formula & space group & case & theory & remark & result \\
\hline
Al$_4$PAsSb$_2$ & R3m & neutral Sb vacancy (site 1 of 2), calculated in a cell of 32 atoms & DFT-r2SCAN & - & largest local spin magnetic moment μ$_{spin}$ 0.080 μB \\
Cr$_4$SnSe$_8$ & F$\bar{4}$3m & neutral Sn-on-Se antisite defect (3-fold site), 26-atom supercell, referenced to the pure elements & TM & doubtful: it includes the strain energy of another functional's geometry & energy of formation 2.5 eV \\
HfTa$_2$Nb$_2$C$_5$ & C2/m & - & MACE-MPA-0 (machine-learned potential) & - & VRH shear modulus G 209.6 GPa; aggregate Young's modulus Y (VRH) 521.3 GPa; Hill-averaged Poisson ratio 0.244; polycrystalline P-wave velocity 7.385 km/s; transverse acoustic velocity v$_T$ in polycrystalline form 4.299 km/s; Debye temperature from elastic constants 628.8 K \\
Ti$_2$Nb$_4$N$_3$ & Cm & Hf-on-Nb substitution (site 3 of 3), 1/12 substitution & DFT-r2SCAN & - & unit-cell parameter a 5.302 angstrom; unit-cell edge length b 9.099 angstrom; c 4.894 angstrom; ⟨d⟩ from the doped site to its 3 NNs 2.196 angstrom; relative variation of the volume per atom 0.717 % \\
(100) Pt$_8$Ge surface & I4/mmm & 12.4 Å thick & DFT-r2SCAN & - & WF 5.1 eV \\
K2TlInAu4I8 & P222 & - & PET-MAD-S 1.6 (machine-learned potential) & doubtful: the cell and its end members may not have kept one structure & ΔH$_{mix}$ relative to KTlAu$_2$I$_4$ (I222) and KInAu$_2$I$_4$ (I222) -0.007 meV per atom \\
Y3MnAl3Ge2 & P-62m & - & DFT-PBEsol & - & magnetic moment per atom 0.2 μ_B/atom \\
Ir$_3$Ga$_2$Al & P4/mmm & Si-on-Ga substitution, 1/8 substitution & DFT-PBEsol & - & substitution energy 0.0 eV \\
Ni$_3$AgCu$_4$ & Pmm2 & Cd-on-Ag substitution, 1/4 substitution & DFT-r2SCAN & - & density of states within about 0.4 eV of the Fermi energy 0.776 states/eV per atom; spin polarization P close to the Fermi level -41.30 %; largest local spin magnetic moment μ$_{spin}$ 0.523 μB \\
Ti$_4$MoAl$_3$ & P4/mmm & - & DFT-HSE06 & - & density of states within about 0.4 eV of the Fermi energy 0.567 states/eV per atom \\
NiTaO4 & I41md & (110) surface, 9.3 Å film & r2SCAN+rVV10 & - & largest local spin magnetic moment μ$_{spin}$ 0.957 μB \\
Pb$_3$S$_2$I$_2$ & - & film with its surfaces parallel to the (110) planes, thickness: approx. 12 Å, indexing: ordered cell & DFT-r2SCAN & - & conduction band minimum below the vacuum level 3.5 eV \\